Calculated properties

hexagonal Ca3RhN3 in P63/m, No. 176 by r2SCAN => shear modulus G 40 GPa, Young's modulus E 103 GPa
TiMoB2 in Amm2 by r2SCAN => shear modulus G 226 GPa, Young's modulus E 533 GPa